First-principles data

compound & symmetry & case & method & remark & result \\
\hline
orthorhombic AgCu2Ni2Pd & Cmmm, #65 & - & DFT-HSE06 & doubtful & volume 16.1 Å³/atom \\
GdTaO4 & P2/c & +3% shear strain between [010] and [100] & OFR2 & - & largest spin moment on one atom 6.649 μB \\
orthorhombic Ba2O3Sc & Immm, #71 & - & DFT-HSE06 & - & lowest optical phonon at the zone centre (negative if imaginary) 81.29 cm⁻¹ \\
tetragonal MgSnZr2 & P4/mmm, #123 & - & OFR2 & - & calculated band gap 0.00 eV \\
monoclinic AlAsGa2In2P4 & Cm, #8 & - & DFT-r2SCAN & - & mean electron effective mass 0.12 m_e \\
Ti2RhPtGa2 & P-6m2 & +2.4% biaxial strain in the (0001) plane, other dimensions held & BLYP & - & density of states within about 0.2 eV of the Fermi level 0.639 states/eV per atom; energy relative to the unstrained cell 18.79 meV/atom; mean in-plane stress, positive in tension 7.551 GPa \\
hexagonal Ag3Al2Au3 & P-62m, #189 & - & PET-OMAD-S (machine-learned potential) & - & formation energy -0.22 eV/atom \\
Sr4Rh4PbSi3 & I4mm & - & DFT-PBEsol & - & formation energy -0.68 eV/atom \\
1T-Te2V & - & -4.5% isotropic strain within the (0001) plane & r2SCAN+rVV10 & - & net magnetic moment 0.46 μB/atom \\
trigonal Pd3S5Se & P3m1, #156 & - & DFT-r2SCAN & doubtful: it includes the strain energy of another functional's geometry & formation energy -0.25 eV/atom \\
tetragonal Hg2NiRh & P4/mmm, #123 & in the unit cell of RhNiZn2 & DFT-r2SCAN & - & density of states within about 0.2 eV of the Fermi level 0.235 states/eV per atom; mean Fermi velocity 7.549 10⁵ m/s; largest spin moment on one atom 0.000 μB \\
rhombohedral AsIn4NP2 & R3m, #160 & pressure: 6 GPa & DFT-r2SCAN & - & volume 22.1 Å³/atom \\
cubic Ag4PdYb & F-43m, #216 & - & DFT-PBEsol & - & formation energy -0.19 eV/atom \\
trigonal OsTi2 & P-3m1, #164 & - & DFT-HSE06 & without LO-TO splitting & highest zone-center phonon frequency 336 cm-1 \\
Cd4ZnSeTe4 & I-4m2 & - & PET-MAD-S 1.6 (machine-learned potential) & - & formation energy -0.61 eV/atom \\
V6Mo & R-3 & +3% biaxial strain in the (0001) plane, other dimensions held & MACE-MPA-0 (machine-learned potential) & without LO-TO splitting & highest zone-center phonon frequency 212 cm-1 \\